Q: What does r2SCAN with HSE06 band edges give for crystalline ScTaN2 on amorphous ZrO2 (remark: a learned potential made the glass; doubtful)?
A: The p-type barrier height is 4.381 eV.

Q: What does r2SCAN with hybrid band edges give for amorphous La0.9Lu0.1O1.5 on GaN (remark: a learned potential made the glass)?
A: The valence-band offset ΔEv (barrier for holes from GaN into La0.9Lu0.1O1.5) is 0.017 eV.